Simulation summary

When tricarbonyl(trimethylenemethane)ruthenium adsorbed on a full inhibitor layer of (dimethylamino)trimethylsilane (bound by SiMe3(NMe2) + H* → SiC3H9* + C2H7N; 3.1 per nm²) on monoclinic HfO$_{2}$($\bar{1}$11) hydroxylated to 2.3 OH/nm² at terminal sites and 2.3 OH/nm² at bridging sites (1.31 nm² supercell) is calculated with ωB97M-V//r²SCAN+rVV10 (remark: not checked against measurements), the molecular adsorption energy, E(surface + molecule) − E(surface) − E(molecule) is -0.49 eV.
We ran transition-state theory on optB88-vdW//r²SCAN+rVV10 on Mo(CO)6 adsorbed on a full inhibitor layer of trichloro(propyl)silane (bound by Si(nPr)Cl3 → SiC3H7Cl2* + Cl*; 1.7 per nm²) on pristine (100) surface of TiN (1.78 nm² supercell, gas pressure 10 Pa) (remark: not checked against measurements; with estimated vibrations) and found that its common logarithm of the fraction of sites occupied by the intact molecule at equilibrium at 250 °C, disregarding reactions is -3.7.